crystal & system & functional & remark & hafnium 4f7/2 core-electron binding energy shift (ΔCEBE) from the same level in the substrate [eV] \\
\hline
fluorinated monoclinic HfO2(-111), with 18.3 F per nm² & surface Hf atom (bonded to 4 F and 4 O; 2.2 Å below the adsorbate-free surface's top heavy atom) beside intact adsorbed trisilylamine, coverage 0.76 per nm² & HSE06 ΔSCF on r2SCAN+rVV10 geometries & its lab check passed, but had no case like this; the surface is metastable, as it has a lower form; a bond of the surface opens; less sure for a transition metal in a compound & 1.02 \\